When Zr2Ni12P7 (P-6) is calculated with r2SCAN, the density of states at the Fermi level is 0.35 per eV per atom.
When LaMgFeAl2 (P4/mmm) is calculated with r2SCAN, the optical dielectric constant (real part, 633 nm) is 7.7 and the ε2 at 633 nm is 16.